We ran BEEF-vdW on neutral Ni_Sn (site 2 of 3) in orthorhombic SnInNi2 [Pmm2] (supercell size: 24 atoms) and found that its density of states within about 0.4 eV of the Fermi level is 0.698 states/eV per atom, its spin polarisation near the Fermi level is -19.26 %, its net spin moment of the cell is 1.259 μB and its largest spin moment on one atom is 0.727 μB.

When monoclinic PtIrLa3 [C2/m] is calculated with r2SCAN, the density of states within about 0.4 eV of the Fermi level is 0.724 states/eV per atom.

When Ta_V in rhombohedral Ir3VY2 [R-3m] (on 1 of 4 sublattice sites) is calculated with PBEsol, the density of states within about 0.4 eV of the Fermi level is 0.583 states/eV per atom.

When β-molybdenum diboride is calculated with HSE06, the density of states within about 0.4 eV of the Fermi level is 0.253 states/eV per atom.

When neutral O_i in monoclinic Cu3Ni2Pt [Cm] (supercell size: 36 atoms) is calculated with PBEsol, the density of states within about 0.4 eV of the Fermi level is 1.062 states/eV per atom.

We ran r2SCAN+D3(BJ) on Mo_V in A15 PdV3 (16.7% Mo substitution) and found that its density of states within about 0.4 eV of the Fermi level is 1.192 states/eV per atom.

When As_P in tetragonal Pd5CrP [P4/mmm] (on 1 of 4 sublattice sites) is calculated with LDA, the density of states within about 0.4 eV of the Fermi level is 0.705 states/eV per atom, the spin polarisation near the Fermi level is 73.87 %, the net spin moment of the cell is 13.22 μB and the largest spin moment on one atom is 3.041 μB.

We ran r2SCAN on Zr_Ta in tetragonal W7Ta [P4/mmm] (on 1 of 4 sublattice sites) and found that its density of states within about 0.4 eV of the Fermi level is 0.371 states/eV per atom.

When Ti_Cr in A15 RhCr3 (on 1 of 24 sublattice sites) is calculated with r2SCAN (remark: doubtful), the density of states within about 0.4 eV of the Fermi level is 0.970 states/eV per atom, the spin polarisation near the Fermi level is 0.77 %, the net spin moment of the cell is 2.559 μB and the largest spin moment on one atom is 2.416 μB.

We ran r2SCAN on Au_W in epsilon-ditungsten carbide (on 1 of 18 sublattice sites) and found that its density of states within about 0.4 eV of the Fermi level is 0.453 states/eV per atom.

When orthorhombic Au2RhNb2 [Immm] is calculated with HSE06, the density of states within about 0.4 eV of the Fermi level is 0.560 states/eV per atom.

We ran r2SCAN on F substituting for N (next to 2 Nb, 1 Ti and 3 W) in TiNbW2N4 [Amm2] (1 in 12) and found that its density of states within about 0.4 eV of the Fermi level is 0.258 states/eV per atom.

When tetragonal Ti4TaC5 [I4/m] is calculated with PBEsol, the density of states within about 0.4 eV of the Fermi level is 0.221 states/eV per atom.

When Si_Pt in Cr3Si-type PtMo3 (on 1 of 8 sublattice sites) is calculated with r2SCAN+SOC, the density of states within about 0.4 eV of the Fermi level is 0.876 states/eV per atom.

We ran r2SCAN on S_Cl (next to 1 Cu) in tetragonal CuPdCs2Cl6 [I4/mmm] (on 1 of 24 sublattice sites) and found that its density of states within about 0.4 eV of the Fermi level is 0.344 states/eV per atom.

When a neutral C vacancy in Si3C [P-3m1] (32-atom cell) is calculated with r2SCAN-L, the density of states within about 0.4 eV of the Fermi level is 0.165 states/eV per atom.